First-principles data

Task: estimate the r²SCAN+rVV10 result for ZnZrTe3 [Pc, No. 7].
Answer: atomic volume 31.0 Å³ per atom

Task: estimate the r²SCAN+DMFT at 600 K with a fixed double counting result for Sr2FeCo2NiP4 [P-4m2, No. 115] (double counting: fixed, bands: r2scan, kelvin: 600).
Answer: relative DMFT spectral weight of the magnetic ions at the poorer gap edge (taken as 0 for no gap or a gap set by a wide band) 0.00 %

Q: What does r2SCAN give for MnCo2Ga4 [R-3m]?
A: The atomic volume is 13.3 Å³ per atom.

Task: estimate the r2SCAN result for the (110) surface of Ca4TiAs4 [P-43n].
Answer: surface energy per unit area 1.10 J/m²

Q: What does r²SCAN+rVV10 give for the (10-10) surface of BiHg3Se4Br [P63mc, No. 186] (remark: perhaps lowered by a distortion)?
A: The surface energy per unit area is 0.48 J/m².

Task: estimate the r2SCAN result for Sc4FeBe [P2/m, No. 10].
Answer: largest atom-resolved magnetic moment 2.26 μ_B, magnetisation μ0M 0.03 T, abs(P(EF)) 3 % and energy by which FM order is favored over the best competing order 12 meV per magnetic atom

Q: What does r2SCAN give for HfMnSn2 [Pbam, No. 55]?
A: The ΔHf is -0.21 eV atom⁻¹.

Task: estimate the PBEsol result for the (001) surface of Zr4CrCo3As4 [Pm, No. 6].
Answer: surface energy per unit area 2.07 J/m²

Task: estimate the r²SCAN+U result for BaNi2SiO6 [Cm, No. 8].
Answer: ΔHf -2.09 eV atom⁻¹

Task: estimate the r2SCAN result for K2SnTe3 [Cmce].
Answer: shear modulus μ 9 GPa and tensile modulus 23 GPa

Q: What does r2SCAN give for GaV3Mo16S32 [P-43m]?
A: The mass density is 4.90 g/cc, the formation energy with respect to competing phases is 56 meV atom⁻¹ and the crystal binding energy relative to isolated atoms is 4.80 eV atom⁻¹.

Q: What does r2SCAN give for CaSc5V3 [P4/nmm]?
A: The atomic volume is 22.4 Å³ per atom.